DFT results

r2SCAN gives Cs2AlH4F (P4/mmm) a ΔEf of -0.94 eV/atom.